Formula	Case	Theory	Remark	Result
zircon-type hafnium(IV) silicate	O vacancy paired with interstitial H, lowest-energy structure taken separately for each charge	DD-r²SCAN	not checked against measurements	lowest eigenvalue of the elastic dipole tensor in charge state -1, with the Fermi level at the VBM (positive for lattice expansion) -9.4 eV; P2 (principal elastic dipole components ordered P1 ≤ P2 ≤ P3, positive = expansive), q = -1, EF = E_VBM -1.2 eV; largest elastic dipole eigenvalue at charge -1, Fermi energy at the valence-band maximum (positive if the lattice expands) 6.0 eV
amorphous HfO₂ with 6.7 OH/nm²	reaction O-H* + Ru(tmm)(CO)3 → O-Ru(CO)3(tmm·H)* (Ru(tmm)(CO)3 = tricarbonyl(trimethylenemethane)ruthenium) at a full inhibitor layer of bis(dimethylamino)dimethylsilane (bound by SiMe2(NMe2)2 + H* → SiC4H12N* + C2H7N; 1.7 per nm²), less one molecule per cell,, 1.19 nm² slab cell, gas phase at 10 Pa	transition-state theory on HSE06-D3(BJ)//r²SCAN+rVV10	not checked against measurements; one patch of a glass that a learned potential made; with estimated vibrations	Arrhenius activation energy of the surface reaction starting from the adsorbed state at 250 °C 1.68 eV; lg(k/s⁻¹) for the reaction starting from the adsorbed state, 250 °C -4.5; log10 kr (reverse reaction, kr in s⁻¹) at 250 °C 3.1; log10 of the forward rate per site in s⁻¹ at 250 °C, ignoring the reverse reaction -7.4
Si(001) with an overlayer of Si₄O₅N₂	interstitial H (charge -1; 1.4 Å into the Si from the interface; nearest its centre are H at 0.0 Å, Si at 1.6 Å and O at 2.3 Å) in a stack	PBEsol on HSE06 geometries	atoms' shifts narrowly missed their lab check; one small model of the interface	defect-induced initial-state Si 2p core-level shift for one atom 1.6 Å from the defect center -0.86 eV; defect-induced initial-state O 1s core-level shift for one atom 2.3 Å from the defect center -0.97 eV; defect-induced initial-state Si 2p core-level shift for one atom 2.5 Å from the defect center -0.32 eV; defect-induced chemical shift of the silicon 2p binding energy (initial state, one atom, lower-valued of 2 environments at 2.6 Å from the defect centre) -0.60 eV; defect-induced Si 2p XPS binding energy shift in the initial-state approximation for the one atom of the higher-valued of 2 types located 2.6 Å from the center of the defect -0.42 eV; defect-induced chemical shift of the silicon 2p binding energy (initial state, one atom, lower-valued of 2 environments at 2.7 Å from the defect centre) -0.67 eV
H-free a-SiO_xC_y with 9 at.% C (cell composition Si₄₂C₁₀O₆₄)	reaction Si-C + H2O → Si-OH + H-C of one molecule with one Si-C bond, at one 1.89 Å bond picked as typical, with the attacked Si bonded to 2 O and 2 C, and the leaving C to 4 Si at angles of 84°, 103° and 112° to the bond, at the transition state	r²SCAN+rVV10	the glass is a bond-switching model	partial charge of the attacked silicon from Bader analysis 3.04 e; Bader charge of the leaving carbon -2.48 e; Bader effective charge of the O atom originating from the molecule -1.43 e; Bader charge of the transferred hydrogen 0.43 e
low-density non-crystalline InGaZnO₄ (mass density 5.24 g/cm³)	O atom (bonded to 2 In, 1 Ga and 1 Zn; 3.32 Å from the defect) at interstitial H (charge -1; as a hydroxyl; nearest metals Ga at 2.5 Å, In at 2.6 Å, In at 2.8 Å, In at 2.8 Å and In at 3.1 Å)	LAK on r²SCAN geometries	such values missed their lab check; a learned potential made the glass; metals trap two of the electrons, and in HSE06 such forms are almost never as stable as charge +1	¹⁷O quadrupole coupling constant (C_Q) 4.09 MHz
amorphous indium gallium oxide with an atomic In:Ga ratio of 1:5	O atom (neighbours Ga at 1.84 Å (which has 4 O), Ga at 1.89 Å (4 O), In at 2.20 Å (5 O); 2.44 Å from the defect) at an O vacancy (charge +2; the missing O was bonded to 3 Ga; nearest metals Ga at 2.1 Å, Ga at 2.6 Å, Ga at 2.7 Å, Ga at 3.1 Å and Ga at 3.4 Å)	LAK on r²SCAN geometries	such values missed their lab check; a learned potential made the glass; includes a lasting rearrangement of the glass	¹⁷O quadrupole coupling constant (C_Q) 5.82 MHz; η (EFG) 0.53
h-boron nitride	substitutional H impurity at the N site	r²SCAN+rVV10	-	Q_Bader(H), q = +2 -0.61 e; Q_Bader(H), q = 0 -0.68 e; Q_Bader(H), q = -1 -0.68 e
tmeda adsorbed on Co/Si-terminated CoSi(100) precovered with 15.4 Si per nm²	1.56 nm² cell, tmeda: tetramethylethylenediamine	rev-vdW-DF2	the surface itself rearranges; an adsorbed state may be short-lived; the layer is metastable	smallest bond length between N of the adsorbate and Si of the surface 2.18 Å; largest C-N bond length inside the adsorbate 1.49 Å; C-C bond length of the adsorbed species 1.53 Å